Within DFT (r2SCAN), Zr₄N₃O [Cmmm] is found to have a volume of 12.1 Å³/atom. NbHfB₂ [Amm2] was studied in DFT (r2SCAN), where its volume equals 12.1 Å³/atom. Rh₃Pt₄ [Immm] was studied in DFT (r2SCAN), where its volume equals 14.7 Å³/atom. NbSnPtS₆ [P3m1] (under an applied pressure of 4 GPa) was studied in r2SCAN+rVV10, where its volume equals 18.9 Å³/atom. Within r2SCAN+D3(BJ)-ATM, LaCu₃O₄ [Pm-3n] (under an applied pressure of 8 GPa) is found to have a volume of 11.2 Å³/atom. Within DFT (r2SCAN), LiAcFeH₆ [P3m1] is found to have a volume of 9.9 Å³/atom. Within DFT (r2SCAN), Rh₅Ge [C2/m] is found to have a volume of 13.8 Å³/atom. Within DFT-PBEsol, Sc₈Sn₄TeSe₃ [R-3m] is found to have a volume of 22.7 Å³/atom. In₃Ga₃N₃PAs₂ [P1] (under an applied pressure of 4.5 GPa) was studied in DFT (r2SCAN), where its volume equals 17.8 Å³/atom. BaIrRhO₆ [P-31m] was studied in MACE-MPA-0 (machine-learned potential), where its volume equals 15.7 Å³/atom. Sc₄Pt₃Zn [P4/mmm] (biaxially strained by -1.6% in the (001) plane) was studied in SG4, where its volume equals 17.2 Å³/atom. Within DFT-PBEsol, Ir₃Fe₃Cu₂ [Cmmm] (biaxially strained by -2.4% in the (001) plane) is found to have a volume of 12.2 Å³/atom. Within DFT-PBEsol, TiPd₂ [I4/mmm] (+1.5% strain applied along the [100] axis) is found to have a volume of 14.8 Å³/atom. KPdF₆ [R-3m] (-1.2% strain applied along the [1-100] axis) was studied in DFT (r2SCAN), where its volume equals 14.2 Å³/atom. Pt₃SSe₅ [P31m] was studied in DFT (LDA) (remark: doubtful: it relaxed to a cell whose proportions differ from the given one's by over 8%), where its volume equals 18.8 Å³/atom. Within Stillinger-Weber (force field), Cd₃Zn₂Se₂Te₃ [Imm2] is found to have a volume of 29.1 Å³/atom.